DFT results

Within r2SCAN, aluminum-site niobium (Nb_{Al}) in ordered Ga₀.₇₅Al₀.₂₅P [P-43m] (alloy with ordered site occupancies) (remark: this charge state isn't settled) is found to have a nearest-neighbor Nb-P distance (charge state -1) of 2.43 Å and a Nb off-site displacement, q = -1 of 0.00 Å.